Crystal & System & Method & Result \\
\hline
c-Si & substitutional Te adjacent to a N interstitial, charge +1, Cs symmetry, local vibrational mode: the highest of 3 & PBEsol at r2SCAN's lattice & harmonic wavenumber (64-site cell, one k-point) 1015 cm-1 \\
first transition structure in the reaction where the H2PO4⁻ anion cleaves the Si–N bond of Si(NH2)3–N(SiH3)2 (a molecular model of silicon nitride) in water & 3 further explicit waters, etchant at 1 mol/L, associative path; at this point: Si-O forms & B3LYP-D4/C-PCM & Si-N distance (bond to the leaving group) 1.734 Å; magnitude of the imaginary frequency 92 cm-1; Si-O distance (forming bond) 2.251 Å; angle between the forming bond and the bond to the leaving group 80 degrees \\